Calculations on lead zirconium oxide (PbZrO3) (#14) with HSE06 yield a cell length a of 7.152 Å, a unit-cell edge length b of 5.553 Å and a c lattice constant of 7.650 Å.
With r2SCAN, we obtain for the point defect Au_Zn (next to 2 Sc, 2 Y and 10 Zn) in Y-Sc-Zn compound YScZn6 (#123) (1-in-24 replacement) a cell length a of 4.555 Å, a c lattice constant of 6.471 Å, an average distance from the dopant site to its 14 nearest neighbors of 3.000 Å and a change in cell volume per atom of 0.654 %.
Calculations on SrLaGa2 (P-1) with r2SCAN yield a cell length a of 4.361 Å, a unit-cell edge length b of 6.353 Å and a c lattice constant of 9.098 Å.
With PBEsol, we obtain for the point defect Fe_Co (site 1 of 2) in Ti-Ta-Co compound Ti3TaCo8 (#115) (doped with 12.5% iron) a cell length a of 4.660 Å, a c lattice constant of 6.585 Å, an average distance from the dopant site to its 6 nearest neighbors of 2.315 Å and a change in cell volume per atom of 0.584 %.
Calculations on the point defect Rh_Ge (site 2 of 2) in 4H-germanium (#194) (1-in-32 replacement) with r2SCAN yield a cell length a of 4.007 Å, a c lattice constant of 13.08 Å, an average distance from the dopant site to its 4 nearest neighbors of 2.380 Å and a change in cell volume per atom of -0.266 %.
Calculations on the point defect Pt_Pd in PdGeS3 (#12) (doped with 16.7% platinum) with r²SCAN+rVV10 yield a cell length a of 14.21 Å, a unit-cell edge length b of 3.465 Å, a c lattice constant of 9.122 Å, an average distance from the dopant site to its 4 nearest neighbors of 2.327 Å and a change in cell volume per atom of 0.205 %.
Calculations on ordered PbS0.6Se0.2Te0.2 (#44) with r2SCAN yield a cell length a of 4.321 Å, a unit-cell edge length b of 6.167 Å, a c lattice constant of 21.66 Å, a crystal density of 7.703 g/cm3, a mean nearest-neighbour distance of 3.002 Å and a minimum nearest-neighbour distance of 2.948 Å.
Calculations on ZnN2F2 (#12) with rVV10 yield a cell length a of 5.580 Å, a unit-cell edge length b of 3.222 Å and a c lattice constant of 7.848 Å.
With PBEsol, we obtain for the La-Ag-Zn compound LaAg5Zn7 (#5) a cell length a of 10.62 Å, a unit-cell edge length b of 8.968 Å, a c lattice constant of 5.435 Å, a crystal density of 8.467 g/cm3, a mean nearest-neighbour distance of 2.661 Å and an interaxial angle β in the conventional cell of 120.6 deg.
Calculations on Co substituting for Al (site 5 of 7) in WAl4 (P1) (1 in 24) with r2SCAN yield a cell length a of 5.158 Å, a unit-cell edge length b of 5.217 Å, a c lattice constant of 9.118 Å, an average distance from the dopant site to its 13 nearest neighbors of 2.813 Å and a change in cell volume per atom of -2.114 %.
Calculations on Pb8S3Se3Te2 (Pm) with r2SCAN yield a cell length a of 7.566 Å, a unit-cell edge length b of 4.372 Å and a c lattice constant of 14.55 Å.
Calculations on In substituting for Si in CsSiP2O7F (P21) (1 in 4) with r2SCAN yield a cell length a of 4.674 Å, a unit-cell edge length b of 8.157 Å, a c lattice constant of 9.819 Å, an average distance from the dopant site to its 6 nearest neighbors of 2.115 Å and a change in cell volume per atom of 4.875 %.
Calculations on the point defect Hf_V in copper manganese vanadium oxide (CuMnVO4) (#63) (1-in-4 replacement) with r2SCAN (remark: not the ground state) yield a cell length a of 5.841 Å, a unit-cell edge length b of 8.687 Å, a c lattice constant of 6.401 Å, an average distance from the dopant site to its 4 nearest neighbors of 1.945 Å and a change in cell volume per atom of 1.474 %.
Calculations on Mg7ZnO8 (Cm) with r2SCAN yield a cell length a of 21.06 Å, a unit-cell edge length b of 3.280 Å and a c lattice constant of 5.673 Å.
Calculations on RhPSe (#198) with HSE06 yield a cell length a of 5.781 Å, a crystal density of 7.317 g/cm3, a mean nearest-neighbour distance of 2.310 Å and an average bond length from Se to its 4 closest atoms of 2.435 Å. As measured, it has a = 5.795 Å (pyrite type, 298 K, ordered) and a density of 7.26 g/cm³ (pyrite type, 298 K, ordered, X-ray density).
Calculations on the point defect Bi_Te (next to 3 Ir) in rhodium iridium telluride (RhIr2Te6) (#12) (doped with 8.33% bismuth) with r2SCAN yield a cell length a of 20.06 Å, a unit-cell edge length b of 4.043 Å, a c lattice constant of 5.420 Å, an average distance from the dopant site to its 3 nearest neighbors of 2.798 Å and a change in cell volume per atom of 0.726 %.